Calculations on Cs2TiSe3 [Cmcm] with r²SCAN yield a lowest zone-centre optic mode frequency (negative when imaginary) of 30.93 cm⁻¹.
Calculations on Nb2MoO8 [P1] (+2.4% biaxial strain in the (001) plane) with r²SCAN yield a lowest zone-centre optic mode frequency (negative when imaginary) of 63.25 cm⁻¹, a direction-averaged optical dielectric constant of 4.577 and a n_∞ (orientational average) of 2.139.
With PBEsol, we obtain for Zn2Mg3Te5 [I-4m2] a lowest zone-centre optic mode frequency (negative when imaginary) of 31.63 cm⁻¹.
Calculations on WMnFeAl intermetallic [F-43m] with SevenNet-0 (machine-learned potential) yield a lowest zone-centre optic mode frequency (negative when imaginary) of 139.1 cm⁻¹.
With LDA, we obtain for β′-Cu4Ti a lowest zone-centre optic mode frequency (negative when imaginary) of 172.7 cm⁻¹.
With HSE06, we obtain for Ta2S5 [Cmmm] a lowest zone-centre optic mode frequency (negative when imaginary) of -206.5 cm⁻¹.
Calculations on the lanthanum copper iridium phosphide LaCuIrP2 [I-4m2] with HSE06 yield a lowest zone-centre optic mode frequency (negative when imaginary) of 73.17 cm⁻¹.
Calculations on the lead bromide PbBr3 [C2/m] (+1.12% shear, axes [100] and [010]) with r2SCAN+rVV10 yield a lowest zone-centre optic mode frequency (negative when imaginary) of 27.60 cm⁻¹.
With PET-OMAD-S (machine-learned potential), we obtain for Cu2ZnSnSe4 [I-42m] a lowest zone-centre optic mode frequency (negative when imaginary) of 59.41 cm⁻¹.
With PBEsol, we obtain for the tantalum vanadium tungsten carbide TaV2W3C3 [P3m1] a lowest zone-centre optic mode frequency (negative when imaginary) of 58.07 cm⁻¹, a ρ_ph(300 K) in the ab plane of 14.01 μΩ·cm, a c-axis ρ_e-ph at 300 K of 15.41 μΩ·cm, an electron-phonon coupling constant λ of 0.321 and a mean free path of electrons at 300 K of 8.197 nm.
Calculations on LaPt3Ga4 intermetallic [P4/mmm] with PET-OMAD-S (machine-learned potential) yield a lowest zone-centre optic mode frequency (negative when imaginary) of 44.80 cm⁻¹.
Calculations on Mg2PH [R-3m] with PBEsol yield a lowest zone-centre optic mode frequency (negative when imaginary) of -266.9 cm⁻¹.
With MACE-MPA-0 (machine-learned potential), we obtain for the strontium vanadium nickel arsenide SrVNiAs2 [I-4m2] a lowest zone-centre optic mode frequency (negative when imaginary) of 84.63 cm⁻¹.
With r²SCAN, we obtain for MnO3Si [R-3] (+1.6% (0001) biaxial strain) a lowest zone-centre optic mode frequency (negative when imaginary) of 169.8 cm⁻¹.
Calculations on CuGa3P2Te2 [P-4m2] with PET-OMat-S+D3(BJ) (machine-learned potential) yield a lowest zone-centre optic mode frequency (negative when imaginary) of 48.33 cm⁻¹.
Calculations on BaSrAuP [F-43m] with PBEsol yield a lowest zone-centre optic mode frequency (negative when imaginary) of 68.83 cm⁻¹ and an optical birefringence (extraordinary minus ordinary) of 0.000.